Crystal & Symmetry & System & Functional & Remark & Result \\
\hline
SiO2-covered Si(110) & - & Si vacancy (charge -2; 8.6 Å into the Si from the interface; nearest its centre are Si at 1.1 Å, Si at 2.1 Å and Si at 2.1 Å) in a stack & PBEsol on HSE06 geometries & atoms' shifts narrowly missed their lab check; one small model of the interface & initial-state Si 2p XPS shift produced by the defect at a single atomic site 1.1 Å from its center 0.37 eV; defect-induced initial-state Si 2p binding-energy shift averaged over 2 atoms 2.1 Å from the defect center (lower-valued of 2 site types at that distance) -0.64 eV; defect-induced Si 2p XPS binding energy shift in the initial-state approximation for the one atom of the higher-valued of 2 types located 2.1 Å from the center of the defect -0.53 eV; defect-induced Si 2p XPS binding energy shift in the initial-state approximation for an atom located 3.5 Å from the center of the defect, ranked 3rd of the 3 types there in descending order of value -0.76 eV; defect-induced Si 2p XPS binding energy shift in the initial-state approximation for an atom located 3.5 Å from the center of the defect, ranked 2nd of the 3 types there in descending order of value -0.60 eV; defect-induced initial-state Si 2p binding-energy shift for one atom 3.5 Å from the defect center (highest value among 3 site types at that distance) -0.49 eV \\
NbSi2 & P6222 & C trapped at a vacancy of Si, C next to 3 Si, including the vacancy's formation, C taken from diamond, removed Si referred to the pure element & r²SCAN+rVV10 on rescaled r²SCAN geometries & not checked against measurements & solution energy without ZPE correction 3.46 eV \\
amorphous Al2O3 on an amorphous InGaZn4O7 substrate & - & O atom (bonded to 3 Zn at 2.00 to 2.07 Å and 1 In at 2.17 Å; 6.0 Å from the defect's centre; 6.9 Å into the amorphous InGaZn4O7 from the interface) at N on O's site with added H (charge +3; spin moment 1 μB; 5.8 Å into the amorphous InGaZn4O7 from the interface) in a stack & PBEsol ΔSCF on HSE06 geometries & atoms' shifts narrowly missed their lab check; one small model of the interface; includes a wider rearrangement of the stack; atoms move off their sites & initial-state O 1s CLS vs. the mean line of the defect-free a-InGaZn4O7 interior 0.09 eV; core-hole screening part of the oxygen 1s XPS peak shift from the mean position inside the defect-free amorphous InGaZn4O7 layer -0.10 eV \\
reaction Ru(dmbd)(CO)3* → Ru(CH3C(CH2)C(CH2)CH2)(CO)3* + H* on Al-terminated RuAl(100) precovered with 1.2 dmbd per nm² & - & 1.61 nm² cell, dmbd: 2,3-dimethylbutadiene & r²SCAN+rVV10//rev-vdW-DF2 & the same calculation in rev-vdW-DF2 missed its lab check on clean surfaces' barriers; the barrier may be far too high, as the path may not begin at the reactant's lowest pose; any barrier to entering the layer is left out & apparent activation barrier, referenced to the gas-phase reactant 0.38 eV \\